Calculated properties

Ca2MgS3 (space group P-3m1) by PET-MAD-S 1.6 (machine-learned potential) (remark: without LO-TO splitting) → top zone-centre optical mode 352 cm⁻¹
CuSnGe (space group F$\bar{4}$3m) by DFT-PBEsol (remark: without LO-TO splitting) → top zone-centre optical mode 154 cm⁻¹
Co3In2Ge (space group Cmmm) by DFT-HSE06 (remark: without LO-TO splitting) → top zone-centre optical mode 313 cm⁻¹
NaSbSe$_{2}$ (space group R$\bar{3}$m), +1.5% (11$\bar{2}$0) biaxial strain, out-of-plane dimension fixed by Hartree-Fock (remark: without LO-TO splitting) → top zone-centre optical mode 201 cm⁻¹
Bi$_{4}$Mg$_{5}$Sr (space group P$\bar{3}$m1) by DFT-PBEsol (remark: without LO-TO splitting) → top zone-centre optical mode 231 cm⁻¹
RuMoBaAs$_{2}$ (space group I$\bar{4}$m2) by SevenNet-0 (machine-learned potential) (remark: without LO-TO splitting) → top zone-centre optical mode 190 cm⁻¹
AlInS$_{3}$ (space group R3c), -1.5% uniaxial strain parallel to [0001] by DFT-PBEsol (remark: without LO-TO splitting) → top zone-centre optical mode 373 cm⁻¹
anti-NiAs-type niobium nitride, pressure: 5 GPa by DFT-PBEsol (remark: without LO-TO splitting) → top zone-centre optical mode 677 cm⁻¹
Cs2Te5 (space group C2/m) by DFT (LDA) (remark: without LO-TO splitting) → top zone-centre optical mode 144 cm⁻¹
Ga$_{4}$N$_{3}$As (space group Pmm2) by HSEsol (remark: without LO-TO splitting) → top zone-centre optical mode 633 cm⁻¹
NbTaAsP (space group Pmm2) by DFT-PBEsol (remark: without LO-TO splitting) → top zone-centre optical mode 384 cm⁻¹
Zr2Sn (space group I4/mcm) by HISS (remark: without LO-TO splitting) → top zone-centre optical mode 261 cm⁻¹
MgHgZn2Te4 (space group P-4m2) by SevenNet-l3i5 (machine-learned potential) (remark: without LO-TO splitting) → top zone-centre optical mode 254 cm⁻¹
ordered Sn$_{0.6}$Si$_{0.4}$ (space group Imm2) by DFT-r2SCAN (remark: without LO-TO splitting) → top zone-centre optical mode 384 cm⁻¹
InWTi$_{2}$ (space group P4/mmm), +2% uniaxial strain parallel to [110] by DFT-PBEsol (remark: without LO-TO splitting) → top zone-centre optical mode 288 cm⁻¹
Zn$_{3}$PbSe$_{3}$Te (space group P3m1) by BEEF-vdW (remark: without LO-TO splitting) → top zone-centre optical mode 193 cm⁻¹